Calculated properties

* -4.9%-strained iron (110) surface with adsorbed O atoms: r2SCAN (our DFT code) (remark: may be unconverged) change in work function at 1/4 ML 0.11 eV
* O on the Ru(0001)-supported Ni monolayer with an interlayer of Cu (slab strained by -4.9%): r2SCAN (our DFT code) (remark: may be unconverged) change in work function at 1/4 ML 0.74 eV
* oxygen on Co(0001) at +3% strain: BEEF-vdW (Quantum ESPRESSO) (remark: may be unconverged) change in work function at 1/4 ML 0.54 eV
* adsorbed oxygen on a single-layer Al skin on Ag(111): HSE06 (our DFT code) (remark: may be unconverged) change in work function at 1/4 ML 0.026 eV
* O-covered Pt monolayer on Pt/Nb(110) under a strain of +2%: BEEF-vdW (Quantum ESPRESSO, free layers: 2, layers: 4) (remark: may be unconverged) change in work function at 1/4 ML 0.22 eV
* oxygen on Hf(0001) at +3% strain: r2SCAN (our DFT code, free layers: 2, layers: 6, vacuum ang: 20) (remark: may be unconverged) change in work function at 1/4 ML -0.40 eV
* O on the Pd(111)-supported Re monolayer with an interlayer of Cu (slab strained by -2%): r2SCAN (our DFT code) (remark: may be unconverged) change in work function at 1/4 ML -0.14 eV
* O/Ni/Cu/Ni(111) at +4.8% strain: r2SCAN (our DFT code, free layers: 2, k points: 12, layers: 4) (remark: may be unconverged) change in work function at 1/4 ML 0.81 eV
* +5%-strained nickel (111) surface with adsorbed O atoms: BEEF-vdW (Quantum ESPRESSO) (remark: may be unconverged) change in work function at 1/4 ML 0.66 eV
* oxygen on a monolayer of Rh on Ir on Ag(111) at +2% strain: BEEF-vdW (Quantum ESPRESSO) (remark: may be unconverged) change in work function at 1/4 ML 0.00 eV
* O_ads on (0001)-oriented Re: HSE06 (our DFT code, free layers: 2, layers: 4, vacuum ang: 18) (remark: may be unconverged) change in work function at 1/4 ML 0.029 eV
* oxygen on a monolayer of Re on Ir(111) at -3.5% strain: r2SCAN (our DFT code) (remark: may be unconverged) change in work function at 1/4 ML -0.05 eV
* oxygen on Rh(111) at +3% strain: the mean of r2SCAN and BEEF-vdW (remark: may be unconverged) change in work function at 1/4 ML 0.41 eV